First-principles data

LDA (VWN) gives 3R-NbS2 (space group R3m) ((0001) in-plane biaxial strain of +1%, no out-of-plane cell relaxation) a density of states within about 0.2 eV of the Fermi energy of 0.983 states/eV per atom and a mean carrier speed at the Fermi energy of 2.199 10⁵ m/s.
DFT (r2SCAN) gives PdSnBi2 (space group Cmmm) a density of states within about 0.2 eV of the Fermi energy of 0.562 states/eV per atom.
OFR2 gives Nb2Ru3Al (space group Cmmm) a density of states within about 0.2 eV of the Fermi energy of 0.600 states/eV per atom.
DFT (r2SCAN) predicts that HfSn2 (space group Cmcm) (-1.5% biaxial strain in the (001) plane) has a density of states within about 0.2 eV of the Fermi energy of 0.331 states/eV per atom, a total energy per atom referenced to zero strain of 4.172 meV atom⁻¹ and an average in-plane stress (tensile positive) of -1.895 GPa.
revTPSS gives LaZnGe (space group P4/nmm) a density of states within about 0.2 eV of the Fermi energy of 0.997 states/eV per atom.
PBEsol+SOC predicts that Nb2MoZn (space group P4/mmm) has a density of states within about 0.2 eV of the Fermi energy of 0.514 states/eV per atom.
DFT (PBEsol) gives Hf2Ru (space group P-3m1) a density of states within about 0.2 eV of the Fermi energy of 1.190 states/eV per atom.
DFT (PBEsol) predicts that TiNi2Al (space group P4/mmm) has a density of states within about 0.2 eV of the Fermi energy of 0.866 states/eV per atom, a mean carrier speed at the Fermi energy of 3.120 10⁵ m/s, an isotropically averaged Drude plasma energy of 4.747 eV, an ωp (basal plane) of 4.624 eV, a free-carrier plasma energy in the c direction of 4.983 eV and a (ρλ)_avg over directions of 8.506 10⁻¹⁶ Ω m².